Formula  Method  VBO (SrMg2Sb2 relative to GaAs) [eV]  CBO (SrMg2Sb2 relative to GaAs) [eV]
SrMg2Sb2(0001) grown on GaAs(100), lattice match 4  r2SCAN+rVV10 with HSE06 band edges  -0.233  -0.244